Computed values

Q: What does PET-OMat-S (machine-learned potential) give for ScZn₂Al₃ in P6/mmm?
A: The compression modulus is 75 GPa.